First-principles data

With hybrid DFT (HSE06), we obtain for Ce<sub>2</sub>Pd<sub>2</sub>Cd [P4/mbm] a density of states within about 0.2 eV of the Fermi level of 0.487 states/eV per atom, a spin polarisation near the Fermi level of -0.88 % and a largest spin moment on one atom of 0.984 μB. Calculations on a (001)-oriented surface of Pt<sub>2</sub>AuAg<sub>8</sub> [C2/m] (6.1 Å thin film) with HSEsol yield a calculated band gap of 0.0 eV. With DFT (PBEsol), we obtain for Mg<sub>3</sub>WO<sub>6</sub> [R-3] a static permittivity of 21. Calculations on neutral vanadium on the cobalt site in VCoGe [F-43m] (24 atoms per supercell) with GW (G0W0@r2SCAN) yield a calculated widest gap near the Fermi level of 0.231 eV and a calculated gap between filled and empty levels of 0.231 eV.